Calculated properties

O vacancy near the amorphous SiO2/amorphous InGaZnO4 interface (model 2), 0.5 Å into the amorphous InGaZnO4 from interface 2, at a site bonded to 2 In + 1 Si; HISS (remark: one site in one model; one charge is only metastable; the defect moves or rebonds away from this site; not converged with the cell's size; a lower structure may be missing; the same calculation in HSE06 missed its lab check); +2/+1 CTL referenced to the VBM of amorphous InGaZnO4: 5.05 eV
O-vacancy complex with 2 N in place of 2 neighboring O, near the interface between amorphous Al2O3 and the amorphous InGaZnO4 beneath it, 2.4 Å into the amorphous InGaZnO4 from interface 1; TASK (remark: one site in one model; a metastable level in HSE06; a nearby site is lower; a lower state of another sort isn't counted; the defect moves or rebonds away from this site; includes a wider rearrangement of the stack; the same calculation in HSE06 missed its lab check); +3/+2 CTL referenced to the VBM of amorphous InGaZnO4: 1.16 eV